LAK on r2SCAN geometries run on InGaZnO4 (amorphous), O atom (bonded to 2 In, 1 Ga and 1 Zn; 3.32 Å from the defect) at an O vacancy (charge 0; the missing O was bonded to 2 Ga and 1 Zn; nearest metals Ga at 1.3 Å, Zn at 1.9 Å, Ga at 2.5 Å, Ga at 3.1 Å and Zn at 3.4 Å) (remark: such values missed their lab check; a learned potential made the glass) finished: C_Q(¹⁷O) = 2.27 MHz